Crystal & Symmetry & System & Theory & Remark & Result \\
\hline
Sc4ZrCu5 & P4/mmm & - & r²SCAN+rVV10 & - & density of states within about 0.2 eV of the Fermi energy 0.789 states/eV per atom \\
Ti$_{3}$Cu$_{4}$Al$_{2}$ & P-3m1, trigonal & - & r²SCAN & - & density of states within about 0.2 eV of the Fermi energy 0.392 states/eV per atom; near-E$_{F}$ spin polarization -5.21 %; maximum atom-resolved spin moment 0.803 μ_B \\
Sc$_{2}$SbTe(11-20) surface & R-3m, rhombohedral & slab thickness = 6.2 Å & r²SCAN & - & density of states within about 0.2 eV of the Fermi energy 0.531 states/eV per atom \\
Mg$_{3}$La(0001) surface & P6$_{3}$/mmc, hexagonal & slab thickness = 5.2 Å & HSE06 & - & density of states within about 0.2 eV of the Fermi energy 0.872 states/eV per atom \\
SrHfPt & P4/nmm & (100) surface, 9.3 Å film & r²SCAN & - & density of states within about 0.2 eV of the Fermi energy 1.230 states/eV per atom \\
CuGe$_{3}$As$_{4}$(010) surface & Pmn2$_{1}$, orthorhombic & slab thickness = 13.3 Å & r²SCAN+D3(BJ)-ATM & - & density of states within about 0.2 eV of the Fermi energy 0.353 states/eV per atom \\
Rh$_{4}$Pt(001) surface & I4/m, tetragonal & slab thickness = 7.6 Å & PBEsol & - & density of states within about 0.2 eV of the Fermi energy 1.791 states/eV per atom \\
fluorite-type platinum dialuminide(311) surface & Fm-3m, cubic & slab thickness = 10.7 Å & PBEsol & doubtful & density of states within about 0.2 eV of the Fermi energy 0.496 states/eV per atom \\
Y$_{3}$PtZn$_{3}$Si$_{2}$ & P-62m, hexagonal & - & r²SCAN & - & density of states within about 0.2 eV of the Fermi energy 0.382 states/eV per atom \\
NbSn(001) surface & Cmcm, orthorhombic & slab thickness = 11.1 Å & MS-PBEl & - & density of states within about 0.2 eV of the Fermi energy 0.535 states/eV per atom \\
vanadium(IV) oxide(100) surface & I4/m, tetragonal & slab thickness = 5.0 Å & LDA & - & density of states within about 0.2 eV of the Fermi energy 0.586 states/eV per atom; near-E$_{F}$ spin polarization 90.56 %; maximum atom-resolved spin moment 1.379 μ_B \\
Y$_{6}$AlTe$_{2}$(10-10) surface & P-62m, hexagonal & slab thickness = 21.3 Å & PBEsol & - & density of states within about 0.2 eV of the Fermi energy 1.407 states/eV per atom \\
TiV$_{2}$Ir(110) surface & F-43m, cubic & slab thickness = 4.3 Å & r²SCAN+D3(BJ)-ATM+SOC & - & density of states within about 0.2 eV of the Fermi energy 1.062 states/eV per atom \\
SrMg$_{2}$Y & P4/mmm, tetragonal & - & r²SCAN & - & density of states within about 0.2 eV of the Fermi energy 0.952 states/eV per atom; average Fermi velocity 3.145 10⁵ m/s \\
NbPt$_{2}$(110) surface & I4/mmm, tetragonal & slab thickness = 9.6 Å & vdW-DF-cx & - & density of states within about 0.2 eV of the Fermi energy 0.627 states/eV per atom \\
Sc$_{3}$Ir$_{2}$In$_{3}$ & P-62m, hexagonal & - & r²SCAN+D3(BJ)-ATM+SOC & - & density of states within about 0.2 eV of the Fermi energy 0.665 states/eV per atom \\
MnCo$_{4}$Ni$_{8}$(100) surface & C2/m, monoclinic & slab thickness = 3.9 Å & r²SCAN & - & density of states within about 0.2 eV of the Fermi energy 0.899 states/eV per atom; near-E$_{F}$ spin polarization -69.99 %; maximum atom-resolved spin moment 3.628 μ_B \\
TiIrAu & - & (100) film, about 13 Å thick (on the ordered crystal's own axes), with Ag for the outermost Au & HSE06 & - & density of states within about 0.2 eV of the Fermi energy 0.444 states/eV per atom \\
LaZrPd$_{2}$(110) surface & P4/mmm, tetragonal & slab thickness = 4.7 Å & AM05 & - & density of states within about 0.2 eV of the Fermi energy 1.218 states/eV per atom \\
Ca4Au2Ge & R-3m & (10-11) surface, 8.6 Å film & r²SCAN & - & density of states within about 0.2 eV of the Fermi energy 0.348 states/eV per atom \\
Ba$_{3}$LaS$_{4}$(010) surface & P2/c, monoclinic & slab thickness = 8.7 Å & r²SCAN & - & density of states within about 0.2 eV of the Fermi energy 0.415 states/eV per atom \\
CrB-type niobium monoboride(100) surface & - & slab thickness = 4.9 Å & HSE06 & - & density of states within about 0.2 eV of the Fermi energy 0.424 states/eV per atom \\
MgNiP(100) surface & P4/nmm, tetragonal & slab thickness = 11.3 Å & LDA & - & density of states within about 0.2 eV of the Fermi energy 0.584 states/eV per atom \\
TiVAs & P4/nmm & (100) surface, 5.3 Å film & HSE06 & - & density of states within about 0.2 eV of the Fermi energy 0.429 states/eV per atom \\
Ca$_{3}$Mg$_{3}$In$_{2}$Ga & - & film, in (10-10) orientation,, thickness ≈ 14 Å, indices referred to the ordered cell, Li substituted for the outermost Ca & PBEsol & doubtful & density of states within about 0.2 eV of the Fermi energy 0.482 states/eV per atom \\
Zr$_{2}$Co$_{2}$Au(101) surface & P4/mbm, tetragonal & slab thickness = 10.3 Å & LDA & - & density of states within about 0.2 eV of the Fermi energy 0.827 states/eV per atom \\
TaRuRhGe & - & (100) film, about 8 Å thick, with Pt for the outermost Rh & r²SCAN & - & density of states within about 0.2 eV of the Fermi energy 0.484 states/eV per atom \\
Ag$_{3}$Cu$_{2}$Al$_{3}$(11-20) surface & P3m1, trigonal & slab thickness = 5.7 Å & r²SCAN & doubtful & density of states within about 0.2 eV of the Fermi energy 0.281 states/eV per atom \\
LaAgCuGe2 & I-4m2 & (100) surface, 4.3 Å film & PBEsol & - & density of states within about 0.2 eV of the Fermi energy 0.449 states/eV per atom \\
YScAgCu & F-43m & - & rev-vdW-DF2 & - & density of states within about 0.2 eV of the Fermi energy 0.710 states/eV per atom \\
SnHgS2 & P-1 & (110) surface, 9.2 Å film & r²SCAN-L & - & density of states within about 0.2 eV of the Fermi energy 0.179 states/eV per atom \\
Sc$_{6}$BiO$_{12}$(11-20) surface & R-3, rhombohedral & slab thickness = 9.4 Å & r²SCAN+D3(BJ)-ATM & - & density of states within about 0.2 eV of the Fermi energy 0.604 states/eV per atom \\